r2SCAN+rVV10 gives the etch step (*O)2SiF2 + H2O(g) → (*O)SiF2(OH) + *OH (H2O breaking the Si-O back bond) on α-quartz SiO2(0001) with 9.7 geminal silanols per nm² (1.44 nm² cell) a zero-point correction to the activation barrier (from the adsorbed state) of -0.09 eV, a zero-point correction to the transition-state energy (relative to the separated reactants) of 0.00 eV, a zero-point correction to the adsorption energy before reaction of 0.09 eV and a zero-point correction to the reaction energy (from the separated reactants to the product) of 0.09 eV. r2SCAN+rVV10 predicts that the etch step (*Si)2(*SiH)SiH + HCl(g) → (*Si)(*SiH)SiHCl + *SiH (HCl breaking the Si-Si back bond; biaxially strained by +2%) on silicon (100) surface in the 2×1 reconstruction with one hydrogen atom at each end of every dimer (1.23 nm² cell) has a zero-point correction to the activation barrier (from the adsorbed state) of -0.05 eV, a zero-point correction to the transition-state energy (relative to the separated reactants) of -0.02 eV, a zero-point correction to the adsorption energy before reaction of 0.03 eV and a zero-point correction to the reaction energy (from the separated reactants to the product) of 0.07 eV. r2SCAN+rVV10 gives the etch step F(g) → F (on its neighbour Si), with the surface's Si-Si parted (the first reaction of F• near the Ge-Si dimer bond of (*Ge)2(*SiF)GeF) on Si0.5Ge0.5(100)-(2×1), with one F on each dimer atom (1.22 nm² cell) (remark: its electronic state is in doubt; one random arrangement of the alloy; the etchant has already bound at the start; the saddle may be that of another motion) a zero-point correction to the activation barrier (from the start of the path) of -0.02 eV and a zero-point correction to the transition-state energy (relative to the separated reactants) of 0.03 eV.